| Formula | Case | Theory | Remark | C_Q(¹¹⁵In) [MHz] | Electric field gradient asymmetry parameter |
|---|---|---|---|---|---|
| amorphous InGaZnO4 of low density (5.53 g/cm³) | In atom (neighbours O at 2.08, 2.15, 2.17, 2.22, 2.31 and 2.32 Å; nearest metal Zn at 3.23 Å; 2.85 Å from the defect) at interstitial H (charge +1; as a hydroxyl; nearest metals Zn at 2.6 Å, In at 2.7 Å, In at 2.8 Å, Ga at 3.2 Å and Ga at 3.2 Å) | LAK on r2SCAN geometries | such values missed their lab check, which had only other elements; a learned potential made the glass; includes a lasting rearrangement of the glass | -242 | 0.84 |
| a-InGaZnO (In:Ga:Zn = 2:1:1) | In atom (with a share of the trapped electrons; neighbours O at 2.12, 2.15, 2.18 and 2.29 Å; nearest metal Ga at 2.66 Å; 1.68 Å from the defect) at an O vacancy holding one H (charge -1; as H on metal; the missing O was bonded to 3 In and 1 Zn; nearest metals Ga at 1.6 Å, In at 1.7 Å, In at 2.4 Å, Zn at 3.0 Å and In at 3.6 Å) | LAK on r2SCAN geometries | such values missed their lab check, which had only other elements; a learned potential made the glass; metals trap two of the electrons, and in HSE06 such forms are almost never as stable as charge +1 | -220 | 0.47 |